Calculated properties

Calculations on the nitrogen-fluorine pair (N$_{O}$–F$_{i}$) in bixbyite In$_{2}$O$_{3}$ (charge -1, spin 1/2, about C1 symmetry, nucleus: In with 5 O at 2.12 to 2.27 Å and 1 F at 2.22 Å, 2.57 Å from the atom with the most spin) with HSE06 (remark: a lower, rearranged state exists; the isotropic part lacks core polarization) yield an A$_{iso}$(¹¹⁵In) of -183 MHz and an anisotropic ¹¹⁵In hyperfine interaction constant b (A∥ = a + 2b) of 12.1 MHz.